DFT results

crystal  space group  case  observed  method  remark  result
MgRuSbO6  P4_2nm  at 600 K  -  r2SCAN  -  κph ∥ a 8.6 W/(m K); lattice thermal conductivity κl in the b direction 8.6 W/(m K); c-axis phonon thermal conductivity kph 11 W/(m K)
CaIn2Se4  Cccm  -  -  r2SCAN+rVV10  -  maximum phonon frequency 256 1/cm; average phonon frequency ⟨ω⟩ 131 1/cm; Debye temperature ΘD based on the mean phonon frequency ⟨ω⟩ 251 K; maximum phonon gap width Δω_max 0 1/cm; vibrational energy at 0 K 24.3 meV/atom; specific isochoric heat capacity cv at T = 298 K 0.286 J g⁻¹ K⁻¹
Ca3Ta2O8  C2/c  -  -  r2SCAN  -  square root of the a-axis mean-square displacement of O at 298 K 0.112 Å; RMS atomic displacement (O, b axis, 298 K) 0.092 Å; root-mean-square displacement of oxygen along the c axis at 298 K 0.097 Å
Sr4P2Te  Fd-3m  electron transport  -  r2SCAN+SOC  -  peak relaxation-time-normalized power factor at 300 K 2.6 ×10¹⁰ W/(m K² s); peak relaxation-time-normalized power factor at 600 K 6.9 ×10¹⁰ W/(m K² s); peak relaxation-time-normalized power factor at 900 K 11 ×10¹⁰ W/(m K² s)
Cu2CdSiS4  I-42m  hole carriers  -  r2SCAN+SOC  -  thermoelectric power at 300 K and a carrier density of 1e+18 cm⁻³ 607 uV/K; thermoelectric power at 300 K and a carrier density of 1e+19 cm⁻³ 412 uV/K; thermoelectric power at 300 K and a carrier density of 1e+20 cm⁻³ 239 uV/K; thermoelectric power at 300 K and a carrier density of 1e+21 cm⁻³ 116 uV/K
BaAg2O4  I4_1/a  -  -  r2SCAN  -  rms vibrational amplitude of silver along a single axis at T = 0 K 0.034 Å; rms vibrational amplitude of barium along a single axis at T = 0 K 0.037 Å; rms vibrational amplitude of oxygen along a single axis at T = 0 K 0.058 Å
Pd2AuF6  C2/m  -  -  r2SCAN+rVV10 and HSE06  -  electronic contribution to the dielectric constant 3.46; vibrational part of the static dielectric constant 1.35; refractive index (RI) 1.86; optical birefringence 0.382; reflectance in the transparent region below the gap 0.090; electronic polarizability 14.8 Å³ per formula unit
Y2RhIrAl  Imm2  -  -  r2SCAN  -  maximum phonon energy 45 meV
SrAl2O4  C2  -  -  r2SCAN  -  powder SHG coefficient 0.35 pm/V; d_max for E(2ω) ∥ E(ω) 0.63 pm/V; Miller's delta 0.065 pm/V
SrCuPS4  I-4  -  -  r2SCAN+rVV10 and r2SCAN  -  stiffness coefficient c16 -4.0 GPa
BaAu5  P6/mmm  -  -  r2SCAN  -  unscreened plasma frequency 5.6 eV; Fermi velocity vF (rms) 0.73 ×10⁶ m/s; sum of the spin-up and spin-down DOS at the Fermi energy 0.50 per eV per atom; electron–phonon coupling constant λ 0.71; transport electron-phonon coupling constant 0.74; energy below which phonons contribute 50% of the transport coupling constant λtr 5.8 meV
MgHg2Se3  Imm2  -  -  r2SCAN+rVV10 and r2SCAN  -  maximum longitudinal piezoelectric modulus e 0.38 C/m2; maximum d33 over all directions 9.4 pC/N; largest shear piezoelectric modulus d 17.2 pC/N; hydrostatic piezoelectric strain coefficient (magnitude) 0.1 pC/N; longitudinal g_max 68.2 mV m/N; highest thickness coupling coefficient k_t² 1.3 %
orthorhombic arsenic(V) oxide  -  hole carriers  -  r2SCAN+SOC  The holes are so heavy that they may hop rather than move in bands, which the calculation assumes  peak relaxation-time-normalized power factor at 300 K 9.3 ×10¹⁰ W/(m K² s); peak relaxation-time-normalized power factor at 600 K 14 ×10¹⁰ W/(m K² s); peak relaxation-time-normalized power factor at 900 K 15 ×10¹⁰ W/(m K² s)
BiCuZrS4  Imma  -  -  r2SCAN  -  electronic contribution to the dielectric constant 11.2; vibrational part of the static dielectric constant 18.9; refractive index (RI) 3.35; optical birefringence 0.049; reflectance in the transparent region below the gap 0.292; electronic polarizability 28.8 Å³ per formula unit
AgIn4GaSe8  P-42m  -  -  r2SCAN+rVV10 and r2SCAN  -  max. thickness-shear k² 3.2 %; maximum effective transverse piezoelectric stress constant of a clamped thin film 0.31 C/m2; largest energy harvesting figure of merit e31,f²/ε 1.1 GPa
FeZr6Cl14  Cmce  -  -  r2SCAN+rVV10  -  phonon free energy at 50 K 35 meV/atom; phonon free energy at 100 K 31 meV/atom; phonon free energy at 200 K 13 meV/atom; phonon free energy at 298 K -15 meV/atom; phonon free energy at 600 K -143 meV/atom; phonon free energy at 1000 K -372 meV/atom
NH4LiPO3F  P21/c  -  -  r2SCAN+rVV10  without LO-TO splitting  ω_max(Γ) 3372 1/cm
AgF  P63/mmc  -  AgF (rocksalt, Fm-3m): band gap 2.8 eV (indirect)  r2SCAN  -  computed electronic band gap 0.24 eV
CaIn5O8  F-43m  -  -  r2SCAN  -  electron-phonon resistivity at 300 K 160.0 micro-ohm cm
thallium bismuth sulfide  R-3m  -  -  r2SCAN+rVV10  -  mean onsite force constant of the thallium atoms 26 N/m; mean onsite force constant of the bismuth atoms 85 N/m; mean onsite force constant of the sulfur atoms 64 N/m
ErSCl  Pmmn  hole carriers  -  r2SCAN+SOC  -  thermoelectric power at 300 K and a carrier density of 1e+18 cm⁻³ 532 uV/K; thermoelectric power at 300 K and a carrier density of 1e+19 cm⁻³ 334 uV/K; thermoelectric power at 300 K and a carrier density of 1e+20 cm⁻³ 144 uV/K; thermoelectric power at 300 K and a carrier density of 1e+21 cm⁻³ 50 uV/K
CaCdGe  P-62m  -  -  HSE06+SOC  -  thermopower of the undoped material at 300 K assuming DOS-proportional scattering -4 uV/K; thermopower of the undoped material at 600 K assuming DOS-proportional scattering 2 uV/K; thermopower of the undoped material at 900 K assuming DOS-proportional scattering 4 uV/K
Sr3FeRhO6  R-3c  at 600 K  -  r2SCAN+U  -  50% thermal conductivity accumulation frequency 78 1/cm; 90% thermal conductivity accumulation frequency 243 1/cm
lithium tartrate  C222_1  -  -  r2SCAN  signs depend on the cell's orientation  second-order non-linear optical coefficient d14 0.10 pm/V